First-principles data

CoPrC2(010) surface (#9) by r²SCAN (remark: on (010), nearest to Co) → barrier to splitting adsorbed NH3 in r2SCAN 0.42 eV, energy of NH3's fragments side by side in r2SCAN -1.34 eV, transition-state energy for splitting NH3 in r2SCAN -0.385 eV
Sc4AsS3(100) surface (#139) by r²SCAN (remark: on (100), N next to Sc, H to As and Sc) → barrier to splitting adsorbed NH3 in r2SCAN 1.70 eV, barrier to splitting gaseous NH3 in r2SCAN 0.80 eV, transition-state energy for splitting NH3 in r2SCAN 0.796 eV